When the reaction O-InMe2* + N2O → O-InMe(OMe)* + N2 (oxidant's insertion; following O-H* + InMe3 → O-InMe2* + CH4; the grafted In is bonded to one O and one OH of the surface) on α-cristobalite SiO$_{2}$(101) slab with 4.9 single Si–OH groups per square nanometer of surface (simulation cell of area 1.63 nm²) is calculated with RPBE//r2SCAN+rVV10 (remark: not checked against measurements), the activation barrier (from the adsorbed state) is 2.00 eV, the transition-state energy (relative to the separated reactants) is 2.15 eV, the reverse barrier (from the adsorbed products) is 4.41 eV and the overall barrier (largest rise from any state to a later one, desorption included) is 2.15 eV.